bilayer FeC2N2S2 by r2SCAN+rVV10 (remark: this method failed a lab check: normal stiffness) -> normal stiffness 46.8 GPa/nm
F-43m BeTe(110) on P-4m2 AlGaAs2(100) [zincblende (110)], fit 3 by DFT-HSE06 (remark: this method missed its lab check) -> valence offset (film less substrate) -0.02 eV, conduction offset (film less substrate) 0.59 eV